Calculated properties

BiGaMg14 (space group P-6m2, no. 187) / r²SCAN / average partial charge on gallium by Bader partitioning: -2.78 e / average partial charge on bismuth by Bader partitioning: -2.61 e
Co7Mg4P6 (space group Im-3m, no. 229) / r²SCAN / average partial charge on magnesium by Bader partitioning: 1.65 e / average partial charge on cobalt by Bader partitioning: -0.18 e / average partial charge on phosphorus by Bader partitioning: -0.90 e
C8H15NO2 (space group P-1, no. 2) / r2SCAN+rVV10 / average partial charge on carbon by Bader partitioning: 0.26 e / average partial charge on hydrogen by Bader partitioning: 0.11 e / average partial charge on oxygen by Bader partitioning: -1.28 e / average partial charge on nitrogen by Bader partitioning: -1.18 e
Tc2MnKO8 (space group P-3m1, no. 164) / r²SCAN / average partial charge on potassium by Bader partitioning: 0.89 e / average partial charge on manganese by Bader partitioning: 1.69 e / average partial charge on technetium by Bader partitioning: 2.49 e / average partial charge on oxygen by Bader partitioning: -0.95 e
IrSbSe (space group P21/c, no. 14) / r²SCAN / average partial charge on iridium by Bader partitioning: -0.37 e / average partial charge on antimony by Bader partitioning: 0.73 e / average partial charge on selenium by Bader partitioning: -0.36 e
Au2AgF12 (space group P-1, no. 2) / r2SCAN+rVV10 / average partial charge on silver by Bader partitioning: 1.37 e / average partial charge on gold by Bader partitioning: 2.20 e / average partial charge on fluorine by Bader partitioning: -0.48 e
ordered K0.5Na1.5AuBi (space group Pm, no. 6) / r2SCAN+rVV10 / average partial charge on potassium by Bader partitioning: 0.73 e / average partial charge on sodium by Bader partitioning: 0.81 e / average partial charge on gold by Bader partitioning: -0.68 e / average partial charge on bismuth by Bader partitioning: -0.90 e
indium(II) telluride (space group P63/mmc, no. 194) / r2SCAN+rVV10 / average partial charge on indium by Bader partitioning: 0.57 e / average partial charge on tellurium by Bader partitioning: -0.57 e
Sn2Pt2NbLa (space group Pmn21, no. 31) / r²SCAN / average partial charge on lanthanum by Bader partitioning: 1.53 e / average partial charge on niobium by Bader partitioning: 1.45 e / average partial charge on platinum by Bader partitioning: -1.62 e / average partial charge on tin by Bader partitioning: 0.13 e
Ga2Rh2Mg (space group P4/mbm, no. 127) / r²SCAN / average partial charge on magnesium by Bader partitioning: 1.59 e / average partial charge on rhodium by Bader partitioning: -1.08 e / average partial charge on gallium by Bader partitioning: 0.28 e
VSc3Na4O8 (space group R-3m, no. 166) / r2SCAN+U / average partial charge on sodium by Bader partitioning: 0.86 e / average partial charge on scandium by Bader partitioning: 2.05 e / average partial charge on vanadium by Bader partitioning: 1.91 e / average partial charge on oxygen by Bader partitioning: -1.44 e
Ga4Zn3CuY2 (space group P-4m2, no. 115) / r²SCAN / average partial charge on yttrium by Bader partitioning: 1.67 e / average partial charge on copper by Bader partitioning: -0.44 e / average partial charge on zinc by Bader partitioning: -0.40 e / average partial charge on gallium by Bader partitioning: -0.43 e
Sc4AuZnC2 (space group P-6m2) / r²SCAN / average partial charge on scandium by Bader partitioning: 1.65 e / average partial charge on gold by Bader partitioning: -1.17 e / average partial charge on zinc by Bader partitioning: -1.00 e / average partial charge on carbon by Bader partitioning: -2.22 e
CoY3Sr (space group Pm-3m, no. 221) / r²SCAN / average partial charge on strontium by Bader partitioning: 0.96 e / average partial charge on yttrium by Bader partitioning: 0.77 e / average partial charge on cobalt by Bader partitioning: -3.25 e
dicesium carbonate (space group P21/c, no. 14) / r²SCAN / average partial charge on cesium by Bader partitioning: 0.88 e / average partial charge on carbon by Bader partitioning: 2.28 e / average partial charge on oxygen by Bader partitioning: -1.35 e
Ag3Na2KCl6 (space group C2/m, no. 12) / r2SCAN+rVV10 / average partial charge on potassium by Bader partitioning: 0.82 e / average partial charge on sodium by Bader partitioning: 0.88 e / average partial charge on silver by Bader partitioning: 0.61 e / average partial charge on chlorine by Bader partitioning: -0.74 e